Q: What does r2SCAN give for MoGaGe in P6122 (remark: +2.86 eV on another face)?
A: The E_ads(C) − E_ads(O) (r2SCAN) is 3.44 eV.